With G0W0 from HSE06 with spin-orbit coupling, we obtain for CdGa₂SnSb₄ (#82) (start: HSE06) a margin of the class by G0W0 of 0.05 eV and an inversion energy by G0W0 (negative if inverted) of 0.05 eV. With G0W0 from HSE06 with spin-orbit coupling, we obtain for SrGa₂BiAs (#11) (start: HSE06) a margin of the class by G0W0 of 0.43 eV, an inversion energy by G0W0 (negative if inverted) of -0.43 eV and a lasting inversion energy by G0W0 of -0.43 eV. With G0W0's levels and their symmetry (from r²SCAN, with HSE06's spin-orbit coupling), we obtain for NaBiHg4Se3 (P-43m) (start: r²SCAN) a margin of the class by G0W0 of 0.89 eV and an inversion energy by G0W0 (negative if inverted) of -1.44 eV. With G0W0 from HSE06 with spin-orbit coupling, we obtain for Sb₃Te₂S (#164) (start: HSE06) a margin of the class by G0W0 of 0.34 eV and an inversion energy by G0W0 (negative if inverted) of -0.34 eV.